Simulation summary

LaBSe3 (Pna21) was studied in GGA-PBE, where its net magnetization equals 0.00 μ_B/atom.
hexagonal B₂LaRu₃ (P6/mmm) was studied in r2SCAN meta-GGA, where its formation energy from the elements equals -0.44 eV per atom.